| crystal | system | functional | remark | lowest single-hop barrier (charge +1, from H on metal to a hydroxyl) [eV] | lowest single-hop barrier (charge +1, H moves among the metals) [eV] |
|---|---|---|---|---|---|
| O vacancy with one H inside, in amorphous GaZnO (cation ratio Ga:Zn = 1:1) | 4 sites averaged, local shell Ga2Zn2 | hybrid DFT (HSE06) | a learned potential made the glass; not checked against measurements | 1.63 | 1.80 |